{"compound": "TiMgAg2S4", "space_group": "I-4, no. 82", "method": "r²SCAN", "cell volume per atom [A^3/atom]": 22.7}
{"compound": "ScCsGeBr6", "space_group": "P312, no. 149", "method": "r2SCAN+rVV10 shifted to the HSE06 gap", "direct-transition absorption onset at α = 1 × 10⁴ cm⁻¹ [eV]": 3.87, "calculated excess of the optical onset over the energy gap [eV]": 0.02, "direct-transition absorption onset at α = 10 × 10⁴ cm⁻¹ [eV]": 3.87, "direct contribution to the absorption coefficient at 589 nm [per μm]": 0.00, "ideal solar conversion efficiency of a 0.5 micron thick PV cell without phonon-assisted absorption [%]": 0.1}
{"compound": "NbSrH5", "space_group": "Pnnm, no. 58", "method": "r²SCAN", "NN Nb–H separation [Å]": 1.90, "NN Sr–H separation [Å]": 2.52}
{"compound": "Fe4SrNaAs4", "space_group": "Cmmm, no. 65", "method": "r²SCAN", "free-carrier plasma frequency [eV]": 1.63, "root mean square (RMS) electron velocity on the Fermi surface [×10⁵ m/s]": 2.03, "ρ0λ product [×10⁻¹⁶ Ω m²]": 43.9, "lowest Drude plasma frequency [eV]": 1.27, "maximum plasma energy ħω_p [eV]": 1.99, "figure of merit ρλ along the optimal transport axis [×10⁻¹⁶ Ω m²]": 31.3}
{"compound": "C22H32N12O10Zn", "space_group": "P-1, no. 2", "method": "r2SCAN+rVV10", "average Zn Bader charge [e]": 1.47, "average C Bader charge [e]": 0.59, "average O Bader charge [e]": -1.26, "average N Bader charge [e]": -0.92, "average H Bader charge [e]": 0.29}
{"compound": "Ca4RaTe5", "space_group": "C2/m, no. 12", "method": "r2SCAN shifted to the HSE06 gap + SOC", "RI at 589 nm (along b)": 2.60, "index of refraction at 52° to the a-axis for a wavelength of 589 nm": 2.61, "n (λ = 589 nm, E at 23° to c)": 2.62}
{"compound": "AuCuRhLa2", "space_group": "P21/m, no. 11", "method": "r²SCAN", "unscreened Drude ħω_p [eV]": 2.96, "minimum Drude plasma frequency over polarization directions [eV]": 2.78, "position of the lowest plasmon resonance [eV]": 10.83, "αs (opaque sample) [%]": 43, "daylight transmission at 10 nm thickness [%]": 25, "width of the hyperbolic frequency range [eV]": 0.00}
{"compound": "In2Au2SrBa", "space_group": "P-3m1, no. 164", "method": "r²SCAN", "free-carrier plasma frequency [eV]": 4.33, "root mean square (RMS) electron velocity on the Fermi surface [×10⁵ m/s]": 5.02, "ρ0λ product [×10⁻¹⁶ Ω m²]": 14.9, "lowest Drude plasma frequency [eV]": 3.13, "maximum plasma energy ħω_p [eV]": 4.82, "figure of merit ρλ along the optimal transport axis [×10⁻¹⁶ Ω m²]": 12.9}
{"compound": "Cu7Ir", "space_group": "Fm-3m, no. 225", "method": "r²SCAN", "Fermi-level DOS including spin-orbit effects [per eV per atom]": 0.43, "E_coh (SOC) [eV/atom]": 4.18}
{"compound": "HfSc2MgN4", "space_group": "P2/m, no. 10", "method": "r²SCAN", "hydrostatic pressure coefficient of the energy gap [meV/GPa]": -9.4, "calculated volume deformation potential of the band gap aV [eV]": 2.00, "calculated rate of change of the minimum vertical gap with the natural logarithm of volume [eV]": 2.00, "bulk modulus of elasticity [GPa]": 212}
{"compound": "FeMnF5", "space_group": "C2/c, no. 15", "method": "r2SCAN+U", "log-log slope of magnetic moment versus volume": 0.10, "bulk modulus of elasticity [GPa]": 83.0}
{"compound": "NbV2W", "space_group": "Fm-3m", "method": "r²SCAN", "CIELAB lightness L*": 80, "CIELAB a*": -1, "CIE b*": 1, "colour coordinate C* (CIELAB)": 1}
{"compound": "AlTlF4", "space_group": "P4/mmm, no. 123", "method": "r2SCAN shifted to the HSE06 gap", "direct-transition absorption onset at α = 1 × 10⁴ cm⁻¹ [eV]": 5.53, "calculated excess of the optical onset over the energy gap [eV]": 0.06, "direct-transition absorption onset at α = 10 × 10⁴ cm⁻¹ [eV]": 5.58, "direct contribution to the absorption coefficient at 589 nm [per μm]": 0.00, "ideal solar conversion efficiency of a 0.5 micron thick PV cell without phonon-assisted absorption [%]": 0.0}
{"compound": "SmAsO4", "space_group": "I41/amd", "method": "r²SCAN", "CBM effective mass [mₑ]": 0.48}
{"compound": "Ga2PdIrCa", "space_group": "P4/nmm, no. 129", "method": "r²SCAN", "NN Ir–Ga separation [Å]": 2.44, "NN Pd–Ga separation [Å]": 2.52, "NN Ca–Ir separation [Å]": 3.16}
{"compound": "GaRu4Sc5", "space_group": "P4/mmm, no. 123", "method": "r²SCAN", "density of electronic states at εF [per eV per atom]": 0.56}
{"compound": "Ga9Zn2Mg3", "space_group": "Immm, no. 71", "method": "r²SCAN", "shear modulus [GPa]": 7.0, "E [GPa]": 20.2, "Poisson's ratio ν": 0.45, "D_calc [g/cm3]": 5.55, "bulk modulus of elasticity [GPa]": 62.5, "Ranganathan–Ostoja-Starzewski anisotropy index": 26}
{"compound": "Cm4VO4Se4", "space_group": "C2/m, no. 12", "method": "r²SCAN", "cell volume per atom [A^3/atom]": 20.1}
{"compound": "PdKRbAs", "space_group": "Ama2, no. 40", "method": "r2SCAN+rVV10", "NN Pd–As separation [Å]": 2.43, "NN Rb–As separation [Å]": 3.40, "NN K–As separation [Å]": 3.42}
{"compound": "AuPb2I7", "space_group": "P-1, no. 2", "method": "r2SCAN+rVV10", "bulk modulus [GPa]": 18}
{"compound": "Pt4Ge3Si", "space_group": "Pm", "method": "r²SCAN", "interband contribution to ε2 at 0.5 eV": 38, "interband contribution to ε2 at 0.75 eV": 31, "interband contribution to ε2 at 1 eV": 22, "interband contribution to ε2 at 1.25 eV": 16, "interband contribution to ε2 at 1.5 eV": 16, "interband contribution to ε2 at 2 eV": 17}
{"compound": "ZrSe2S", "space_group": "P21/m, no. 11", "method": "r2SCAN+rVV10", "average Zr Bader charge [e]": 2.05, "average Se Bader charge [e]": -0.45, "average S Bader charge [e]": -1.15}
{"compound": "IrRh5", "space_group": "C2/m, no. 12", "method": "r²SCAN", "formation energy from the elements [eV/atom]": -0.01}
{"compound": "GaTi5", "space_group": "P-62m, no. 189", "method": "r²SCAN", "dip position in the reflection spectrum [nm]": 400, "R_min at the reflectivity dip [%]": 50}
{"compound": "FeU3(PO4)6", "space_group": "R3", "method": "r2SCAN+U", "NN P–O separation [Å]": 1.49, "NN Fe–O separation [Å]": 1.99, "NN U–O separation [Å]": 2.13}
{"compound": "UIn2KCl8", "space_group": "P2/m, no. 10", "method": "r2SCAN+rVV10 shifted to the HSE06 gap", "refractive index at 589 nm normal to the ab plane": 1.67, "RI at 589 nm (along b)": 1.97, "index of refraction for a-polarized light (589 nm)": 2.00}
{"compound": "C15H14N2O2S", "space_group": "P-1, no. 2", "method": "r2SCAN+rVV10 shifted to the HSE06 gap", "direct-transition absorption onset at α = 1 × 10⁴ cm⁻¹ [eV]": 3.12, "calculated excess of the optical onset over the energy gap [eV]": 0.02, "direct-transition absorption onset at α = 10 × 10⁴ cm⁻¹ [eV]": 3.16, "direct contribution to the absorption coefficient at 589 nm [per μm]": 0.00, "ideal solar conversion efficiency of a 0.5 micron thick PV cell without phonon-assisted absorption [%]": 2.9}
{"compound": "Ac2ONI", "space_group": "I-4m2, no. 119", "method": "r2SCAN+rVV10", "Ac 6d electron count per atom (filled states)": 1.4, "Ac 6d-band center vs. VBM (occupied states) [eV]": -2.77, "Ac 5f electron count per atom (filled states)": 0.4, "Ac 5f-band center vs. VBM (occupied states) [eV]": -2.37, "O 2p electron count per atom (filled states)": 4.6, "O 2p-band center vs. VBM (occupied states) [eV]": -3.30}
{"compound": "VCaF4", "space_group": "C2/c, no. 15", "method": "r2SCAN+U", "site-projected magnetic moment of V [μ_B]": 2.22}
{"compound": "Ga2Au10Sr", "space_group": "Fmmm, no. 69", "method": "r²SCAN", "cell volume per atom [A^3/atom]": 19.1}
{"compound": "Hf2Te3", "space_group": "C2/m", "method": "r2SCAN+rVV10", "unscreened Drude ħω_p [eV]": 1.33, "minimum Drude plasma frequency over polarization directions [eV]": 1.03, "position of the lowest plasmon resonance [eV]": 17.88, "αs (opaque sample) [%]": 57, "daylight transmission at 10 nm thickness [%]": 39, "width of the hyperbolic frequency range [eV]": 0.00}
{"compound": "SnPd15Sc4", "space_group": "P4/mmm, no. 123", "method": "r²SCAN", "volume-normalised absorption cross-section of a small spherical particle in water over 400–700 nm [μm²/μm³]": 10, "volume-normalised absorption cross-section of a small spherical particle in water over 700–1350 nm [μm²/μm³]": 4.9}